Simulation summary

Compound & Symmetry & Functional & Largest lasting moment of a d shell in the paramagnet [μB] & Largest instantaneous moment of a d shell [μB] & Mass enhancement of the quasiparticles \\
\hline
TiTa$_2$B$_6$ & P6/mmm & PBEsol+DMFT & 0.061 & 1.562 & 1.039 \\